Calculated properties

NaGdP4O12 in P2_1/c / r2SCAN / calculated direct band gap 5.21 eV
Zr2Ni2AlBi in I-42d / r2SCAN / calculated direct band gap 0.69 eV / calculated band-gap energy (incl. SOC) 0.67 eV
CsZrSe2F in P2_1/m / HSE06 / calculated direct band gap 2.08 eV / calculated band-gap energy (incl. SOC) 1.98 eV
C12H12Na2O14Rb2 in P-1 / HSE06 / calculated direct band gap 6.52 eV / calculated band-gap energy (incl. SOC) 6.48 eV